r2SCAN+U run on Co8K14O23 (Cm, no. 8) finished: maximum on-site magnetic moment = 2.86 μB, spontaneous magnetization = 0.00 T, energy by which FM order is favored over the best competing order = -285 meV per magnetic atom
r²SCAN run on FeMnF6 (P-1, no. 2) finished: maximum on-site magnetic moment = 3.94 μB, spontaneous magnetization = 0.12 T, energy by which FM order is favored over the best competing order = -87 meV per magnetic atom
r²SCAN run on TiZrF6 (Fm-3m, no. 225) finished: maximum on-site magnetic moment = 1.28 μB, spontaneous magnetization = 0.00 T, energy by which FM order is favored over the best competing order = -5 meV per magnetic atom
r²SCAN run on Ru4Mn2YSi2 (I4/mmm, no. 139) finished: maximum on-site magnetic moment = 3.05 μB, spontaneous magnetization = 0.00 T, Fermi-level spin polarization magnitude = 0.0 %, energy by which FM order is favored over the best competing order = -31.4 meV per magnetic atom